Calculated properties

At the r2SCAN+rVV10 level, the band of the rock of GeH3 bonded to Si (mixed with the motion of the slab's own bonds; 2 modes per cell) at the reacting site after the step Ge2H6(g) → GeH3* + GeH3* (at two bonded surface atoms (bare Si and bare Ge)) on Si(110) slab with H atoms on the remaining surface sites (cell area 1.3 nm²) (remark: the product may have lower forms) shows a lowest harmonic frequency in the band of 481 cm-1 and a harmonic wavenumber of the highest mode in the band of 489 cm-1.
According to HSE06 ΔSCF on r2SCAN+rVV10 geometries, an O atom (in a molecule with no bond to the surface; bonded to C and Ni; one of 4 alike) of intact adsorbed Ni(acac)2 on α-cristobalite SiO2(101) with 4.9 single silanols per nm² (coverage 0.61 per nm²) (remark: not checked against measurements) has a core-level O 1s binding-energy shift (relative to O bonded to C and Ni in gaseous Ni(acac)2) of 0.85 eV.
At the harmonic transition-state theory on rev-vdW-DF2 level, the reaction HfH(NH2)CpCl2* → HfH(NH2)CpCl* + Cl* on Hf/N-terminated HfN(100) (remark: this method missed its lab check on barriers) shows a log10 of the forward rate coefficient in s⁻¹ at 200 °C of 9.4, a log10 of the forward rate coefficient in s⁻¹ at 300 °C of 9.9, a log10 of the forward rate coefficient in s⁻¹ at 400 °C of 10.3 and a lg(k_rev/s⁻¹) at 300 °C, site-normalised, unit coverages of 6.4.
At the r2SCAN meta-GGA level, the vacancy–La complex (v_O–La_Al) in α-Al₂O₃ (total spin moment of 0 μB in the +2 charge state and 1 μB in the +1 charge state, with a metastable structure in the +1 charge state) shows a mass-weighted atomic displacement between the relaxed +2 and +1 charge states of 1.92 amu^½ Å and a largest atom displacement on changing charge state, +2/+1 of 0.20 Å.
At the HSE06 on r2SCAN geometries level, an O atom (neighbours Ga at 1.90 Å (which has 3 O), In at 2.10 Å (6 O), In at 2.17 Å (6 O); 2.13 Å from the defect) at an O vacancy (charge 0; the missing O was bonded to 1 In and 2 Ga; nearest metals Ga at 1.5 Å, Ga at 1.7 Å, In at 2.3 Å, In at 3.5 Å and In at 3.6 Å) in amorphous InGaO_x (In/Ga = 1/1) (remark: such values missed their lab check; a learned potential made the glass) shows a ¹⁷O QCC (C_Q) of 4.79 MHz and an EFG asymmetry parameter η of 0.66.
According to r2SCAN-D4//ωB97X-D3(BJ), the gas-phase dissociative electron attachment e⁻ + AsMe2(NEtMe) → AsMe(NEtMe) + CH3⁻ (remark: not checked against measurements) has a reaction threshold energy from thermochemistry at 0 K of 2.47 eV.
According to rev-vdW-DF2, AlH(CH₃)Cl(ads) → Al(CH₃)Cl(ads) + H(ads) on Al-terminated Ni₂Al₃(10-11) (remark: this method missed its lab check) has an activation energy from the adsorbed reactant of 0.44 eV and an Ea,app (from the gas-phase reactant) of -1.85 eV.
According to HSE06-D3(BJ)//r2SCAN+rVV10 with a ωB97M-V cluster correction, the reaction N-Zr(C5H5)(NH2)(NMe2)* + NH3 → N-Zr(C5H5)(NH2)2* + HNMe2 (co-reactant's ligand exchange; following N-H* + ZrCp(NMe2)3 → N-Zr(C5H5)(NMe2)2* + HNMe2 and then N-Zr(C5H5)(NMe2)2* + NH3 → N-Zr(C5H5)(NH2)(NMe2)* + HNMe2; the grafted Zr is bonded to one NH of the surface) on β-Si₃N₄(0001) slab with 6.0 NH₂ and 6.0 NH surface sites per nm² (1.50 nm² supercell) (remark: r2SCAN+rVV10 missed its lab check on barriers) has a barrier height ΔE‡ referenced to the adsorbed reactant state of 1.03 eV, a transition state energy ETS referenced to the non-interacting reactants of 0.64 eV and an Ea,rev (from adsorbed products) of 0.55 eV.
According to r2SCAN meta-GGA, interstitial Cl in zircon (ZrSiO₄) has a minimum Cl–O interatomic distance in charge state +4 of 1.51 Å, a minimum Cl–O interatomic distance in charge state +3 of 1.59 Å, a minimum Cl–O interatomic distance in charge state +1 of 1.85 Å, a minimum Cl–Si interatomic distance in charge state -1 of 2.24 Å and a minimum Cl–Si interatomic distance in charge state -2 of 2.17 Å.
At the r2SCAN meta-GGA level, a Ga atom (bonded to 5 O; 2.59 Å from the defect) at interstitial H (charge +1; as a hydroxyl; nearest metals Ga at 2.3 Å, Ga at 2.5 Å, Zn at 2.6 Å, Ga at 2.6 Å and Zn at 3.1 Å) in amorphous GaZnO_x (Ga/Zn = 5/1) (remark: such values missed their lab check; a learned potential made the glass) shows a ⁷¹Ga quadrupole coupling C_Q (eQV_zz/h) of -10.4 MHz and an EFG asymmetry parameter η of 0.70.
At the r2SCAN+rVV10 level, the band of the C-O stretch of CO bonded to three Rh (one mode per cell) at the reacting site after the step Ni(CO)4 → Ni(CO)3* + CO* on clean (111) surface of rhodium (cell area 1.0 nm²) (remark: such values missed their lab check in r2SCAN+rVV10; the product may have lower forms) shows a harmonic vibrational frequency of 1766 cm-1.
According to RPBE on rescaled r2SCAN geometries, an interstitial carbon atom paired with a substitutional phosphorus atom on the molybdenum site in Mo [Im-3m, #229] (108-atom host supercell) (remark: not checked against measurements; the interaction reaches far, so further shells and periodic images may matter; only an order of magnitude, with no vibrational entropy) has a base-10 logarithm of the mass-action constant for pair formation at 100 °C (dilute solution, concentrations per host atom) of 11.1 and a base-10 logarithm of the mass-action constant for pair formation at 400 °C (dilute solution, concentrations per host atom) of 6.3.
At the HSE06-D3(BJ)//r2SCAN+rVV10 level, the etch reaction AgCl(s) + Hhfac(g) → Ag(hfac)(g) + HCl(g) of bulk AgCl [Fm-3m] (remark: only r2SCAN+rVV10 has a lab check's verdict) shows an energy change of the overall reaction per etched atom of 2.82 eV.
At the HSE06 on r2SCAN+rVV10 geometries level, Ba,Mo-codoped polar orthorhombic ZrO₂ (Pca2₁) with 3.12% Ba and 3.12% Mo on the cation sites (zero external stress, single Zr₃₀BaMoO₆₄ SQS cell, concerted ferroelectric switching via tetragonal geometry) (remark: not checked against measurements) shows an activation barrier for ferroelectric switching of 20.2 meV per formula unit.
At the ωB97X-D3(BJ) level, gaseous NbCl4(OtBu)⁺ (doublet, cation of: (tert-butoxo)tetrachloroniobium) (remark: the ion is at best metastable) shows a maximum Hirshfeld atomic spin population for Cl of 0.50 and an OtBu Hirshfeld spin population of 0.00.
According to r2SCAN on HSE06 geometries, Ir on Ti's site in rutile TiO2 [P42/mnm] (charge +1, spin 1, about D2h symmetry, nucleus: O with 3 Ti at 1.94 to 1.98 Å, 3.56 Å from the atom with the most spin, mean of 4 alike) has a ¹⁷O quadrupole coupling constant of 1.43 MHz and a net spin within the atom's Voronoi cell of 0.008 electrons.
At the r2SCAN meta-GGA level, an O atom (neighbours Zn at 1.91 Å (which has 4 O), Zn at 1.93 Å (3 O), Zn at 2.16 Å (4 O), In at 2.22 Å (6 O); 2.67 Å from the defect) at an O vacancy with one H 2.3 Å away (charge 0; as H on metal; the missing O was bonded to 1 In and 3 Zn; the metals nearest to the vacant site are Zn at 1.7 Å, Zn at 1.8 Å, Zn at 1.8 Å, In at 2.3 Å and Ga at 3.6 Å) in amorphous In-Ga-Zn oxide (In:Ga:Zn = 1:1:4) (remark: not checked against measurements; a learned potential made the glass; it may ionize in a larger cell; this form is never the stable one in HSE06) shows a Fermi contact coupling A_iso of ¹⁷O of -11.8 MHz, a ¹⁷O hyperfine principal value (smallest in magnitude) of -3.2 MHz, an intermediate-magnitude principal value of the ¹⁷O hyperfine tensor of -3.4 MHz and a largest-magnitude principal value of the ¹⁷O hyperfine tensor of -28.8 MHz.
According to HSE06 on r2SCAN geometries, an O atom (bonded to 2 In and 2 Zn; 2.96 Å from the defect) at an O vacancy (charge 0; the missing O was bonded to 1 In and 2 Zn; nearest metals In at 1.3 Å, Zn at 1.7 Å, Zn at 2.7 Å, Zn at 2.8 Å and Zn at 3.2 Å) in amorphous InGaZnO_x (In/Ga/Zn molar ratio 5/1/6) (remark: such values missed their lab check; a learned potential made the glass; includes a lasting rearrangement of the glass; the sign means little, as η is near 1) has a ¹⁷O QCC (C_Q) of 4.21 MHz.
According to optB88-vdW//rev-vdW-DF2, the reaction Ru(acac)2(CO)2* + O* → Ru(acac)(CO)2* + CH3C(O)2CHC(CH3)O* on Ru(10-15) (acac: acetylacetonate) (remark: the same calculation in rev-vdW-DF2 missed its lab check; the barrier may be far too high, as the path may not begin at the reactant's lowest pose; DFT didn't follow the whole path) has an activation barrier from reactants adsorbed at infinite separation of 1.61 eV.
According to ωB97X-D3(BJ), gaseous Ti(NMe2)3(OSiH3) (name: tris(dimethylamido)(siloxo)titanium) has a center–ligand internuclear distance R(Ti–N) of 1.877 Å, an interatomic distance d(Ti-O) of 1.846 Å, a N–Ti–N valence angle of 107 ° and a N-Ti-O bond angle of 112 °.
According to HSE06 on r2SCAN geometries, an O atom (bonded to 4 Zn; 2.91 Å from the defect) at an O vacancy holding two H (charge +2; as one H on metal and a hydroxyl; the missing O was bonded to 4 Zn; nearest metals Zn at 1.9 Å, Zn at 2.0 Å, Zn at 2.4 Å, Zn at 2.7 Å and Zn at 3.5 Å) in amorphous Ga-Zn oxide (Ga:Zn = 1:5) (remark: such values missed their lab check; a learned potential made the glass; the sign means little, as η is near 1) has a ¹⁷O QCC (C_Q) of -2.43 MHz.
At the LAK on r2SCAN geometries level, an O atom (bonded to 3 In and 1 Zn; to 2 In and 1 Zn without the defect; 3.71 Å from the defect) at an O vacancy with one H 3.6 Å away (charge -1; as H on metal; the missing O was bonded to 2 In, 1 Ga and 1 Zn; the metals nearest to the vacant site are Zn at 1.8 Å, In at 1.8 Å, Zn at 2.5 Å, In at 2.7 Å and In at 3.5 Å) in amorphous InGaZnO_x (In/Ga/Zn molar ratio 4/1/1) (remark: such values missed their lab check; a learned potential made the glass; it may ionize in a larger cell; metals trap two of the electrons, and in HSE06 such forms are almost never as stable as charge +1) shows a ¹⁷O QCC (C_Q) of -3.04 MHz.
At the PBEsol at r2SCAN's lattice level, the Y–P complex (Y_Ge–P_Ge) in alpha-quartz GeO₂ [P3₁21, #152] (charge 0, C1 symmetry, local vibrational mode: the 3rd highest of 9, mainly a stretch of O-P) (remark: its lab check passed, but had no case like this; may lie within the host's longitudinal optical band) shows a harmonic frequency of 1009 cm-1.
According to HSE06 hybrid DFT, a Ga atom (bonded to 1 O at 1.89 Å and 3 N at 1.91 to 2.00 Å; bonded to the added O; 1.3 Å into the GaN from the interface at the N face (000-1) of GaN) at an N dangling bond (backed by three Ga) with O in place of the N (charge 0; 1.0 Å into the GaN from the interface at the N face (000-1) of GaN) in a stack of SiO₂ on polar-face GaN (remark: one small model of the interface) has an IAO-derived net atomic charge q(Ga) in the ground state of 0.94 e.
According to r2SCAN on HSE06 geometries, the Fe–Ca complex (Fe_Ga–Ca_Ga) in beta-Ga₂O₃ (charge +1, spin 3/2, on the Ga site with 6 O at a mean 2.00 Å and the Ga site with 6 O at a mean 2.00 Å, about C1 symmetry, nucleus: Ca with 6 O at 2.14 to 2.35 Å, part of the defect, 3.13 Å from the atom with the most spin) (remark: the ground state is unsure; the isotropic part lacks core polarization) has an isotropic ⁴³Ca hyperfine coupling a of -2.10 MHz and an anisotropic ⁴³Ca hyperfine constant b (A∥ = a + 2b) of -0.59 MHz.
According to HSE06 on r2SCAN geometries, an excess Au atom in non-crystalline InGaZnO₄ (midgap Fermi level) (remark: not checked against measurements; a learned potential made the glass) has an energetically favored charge state of 1 e.
According to r2SCAN on HSE06 geometries, the In–Cd complex (In_Ga–Cd_Ga) in hexagonal GaN (charge 0, spin 1/2, about Cs symmetry, nucleus: Cd with 4 N at 2.14 to 2.25 Å, part of the defect, 2.25 Å from the atom with the most spin) has a net spin within the atom's Voronoi cell of 0.039 electrons.
According to r2SCAN meta-GGA, Fe on Mo's site in MoP [P-6m2] has a partial charge on iron from Bader analysis of 0.62 e, an atomic magnetic moment of iron of 2.29 μB, a V_rel of -2.5 Å^3 and a minimum Fe-P distance of 2.41 Å.
According to HSE06 on r2SCAN geometries, an O atom (bonded to 3 In; 2.64 Å from the defect) at interstitial H (charge -1; as a hydroxyl; nearest metals In at 2.6 Å, In at 2.7 Å, In at 2.8 Å, In at 3.5 Å and In at 3.6 Å) in In₂O₃ (amorphous) (remark: such values missed their lab check; a learned potential made the glass; the structure isn't a minimum in HSE06; it may ionize in a larger cell; metals trap two of the electrons, and in HSE06 such forms are almost never as stable as charge +1; includes a lasting rearrangement of the glass) has a ¹⁷O QCC (C_Q) of 4.63 MHz.
According to harmonic transition-state theory on rev-vdW-DF2, the reaction Ir(C2H4)2(Cp)* → Ir(C2H4)2* + (Cp)* on Ir(111) precovered with 5.6 CO per nm² (surface cell area 1.61 nm²) (remark: this method missed its lab check on clean surfaces' barriers; any barrier to entering the layer is left out; DFT didn't follow the whole path; may be too fast, as any rise to the separated fragments isn't counted) has a log10(sr) at 300 °C, with sr the reactive sticking coefficient without blocking by the layer of -5.5.
At the PBEsol on r2SCAN geometries level, Nb_Ti substitutional defect in amorphous Ti₃₈B₂₅N₃₇ (averaged over sites) (remark: not checked against measurements; a learned potential made the glass; sites were chosen for an easy hop of the host's atom) shows a solute–vacancy binding energy for an adjacent Ti vacancy (positive = attraction) of 0.04 eV.
According to HSE06 hybrid DFT, the Y–Sn complex (Y_Hf–Sn_Hf) in monoclinic HfO₂ (charge +1, spin 1, about C1 symmetry, nucleus: O with 1 Sn at 2.01 Å, 1 Hf at 2.10 Å, 1 O at 2.25 Å and 1 Y at 2.38 Å, 3.02 Å from the atom with the most spin) has a smallest-magnitude principal value of the ¹⁷O hyperfine tensor of 6.00 MHz, an intermediate-magnitude principal value of the ¹⁷O hyperfine tensor of 7.70 MHz, a largest-magnitude principal value of the ¹⁷O hyperfine tensor of -76.0 MHz and a core contribution to the ¹⁷O Fermi contact term of 24.4 MHz.